Computed values

GGA-PBEsol gives Ti substituting for In (4-fold site) in CaMnIn4S8 in R3m (1 in 8) (remark: not the ground state) an energy of substitution of -0.92 eV.
MACE-MPA-0 (machine-learned potential) predicts that Ge substituting for Sn in RhSn2 in I4/mcm (1 in 16) has an energy of substitution of 0.35 eV.
r²SCAN+rVV10 predicts that Sc at the Bi position in Bi2Ge3O9 in P6_3/m (site fraction 1/4) has an energy of substitution of -4.96 eV.
r²SCAN+rVV10+SOC predicts that Hf at the Ti position in Ni2Te3Ti in P2_1/m (site fraction 1/4) (remark: doubtful: it includes the strain energy of another functional's geometry) has an energy of substitution of -0.16 eV.
r²SCAN+SOC gives Pt at the Pd position (4-fold site) in Ba2Pd3Sb4Y in C222 (site fraction 1/9) (remark: doubtful: it includes the strain energy of another functional's geometry) an energy of substitution of 0.10 eV.
HSE predicts that Ta at the Hf position in AgHfPd2 in P4/mmm (site fraction 1/8) (remark: doubtful) has an energy of substitution of 1.71 eV.
r²SCAN+D3(BJ)-ATM gives Mo substituting for Ti in tetragonal SrTiO3 in I4/mcm (1 in 8) an energy of substitution of 4.25 eV.
optB88-vdW predicts that Ga substituting for Al (site 1 of 5) in Sr2AuAl7 in P4mm (1 in 28) (remark: doubtful: it includes the strain energy of another functional's geometry) has an energy of substitution of -0.12 eV.
WC gives O at the C position (site 2 of 4) in C6NbTi5 in P2/m (site fraction 1/24) (remark: doubtful: it includes the strain energy of another functional's geometry) an energy of substitution of -4.21 eV.
r²SCAN+D3(BJ)-ATM gives C at the S position (site 1 of 2) in 4H-SZn in P6_3mc (site fraction 1/16) an energy of substitution of 6.46 eV.
MS0 gives Ru at the Hf position (4-fold site) in Hf3Si2 in P4/mbm (site fraction 1/24) (remark: doubtful: it includes the strain energy of another functional's geometry) an energy of substitution of 0.23 eV.
GGA-PBEsol predicts that As at the Si position in Fe5Si in P4/mmm (site fraction 1/4) has an energy of substitution of 1.30 eV.
r²SCAN predicts that W substituting for Ta in Bi3TaO7 in C2221 (1 in 4) has an energy of substitution of 3.53 eV.
GGA-PBEsol gives Al at the Mg position in Ga2MgTi in P4/mmm (site fraction 1/8) (remark: doubtful) an energy of substitution of -0.19 eV.
r²SCAN predicts that Ta at the Hf position in Co7Ge6Hf4 in Im-3m (site fraction 1/8) has an energy of substitution of 1.42 eV.
PET-OMat-S (machine-learned potential) gives Nb at the Pb position in pyrite-type O2Pb (site fraction 1/16) an energy of substitution of -6.10 eV.
r²SCAN+D3(BJ)-ATM predicts that Sc at the Sn position in CaO3Sn in R-3 (site fraction 1/8) has an energy of substitution of -2.19 eV.
GGA-PBEsol gives Cr at the Co position in CoF6Os in R-3 (site fraction 1/4) (remark: doubtful: two programs disagree under PBEsol) an energy of substitution of -1.95 eV.
HSE predicts that Ni at the Ge position (site 1 of 2) in GePd2 in P31m (site fraction 1/9) has an energy of substitution of 2.04 eV.
PET-OMAD-S (machine-learned potential) predicts that In at the Ag position (13-fold site) in Ag7Pd2 in P-62m (site fraction 1/21) has an energy of substitution of -0.87 eV.
LDA predicts that Tl at the In position (site 2 of 3) in Al3Ga2In3P8 in Cm (site fraction 1/6) (remark: doubtful: it includes the strain energy of another functional's geometry) has an energy of substitution of 0.92 eV.
r²SCAN+SOC predicts that As at the Sn position (next to 3 Ge and 1 Si) in Ge7Si7Sn2 in Pm (site fraction 1/4) has an energy of substitution of 0.12 eV.
GGA-PBEsol predicts that Sn at the Al position (7-fold site) in Al3Cu2Sr in Cmcm (site fraction 1/12) has an energy of substitution of 0.14 eV.
r²SCAN gives Ge at the O position (site 1 of 4) in Ba2O3Zn in C2/c (site fraction 1/12) an energy of substitution of 6.13 eV.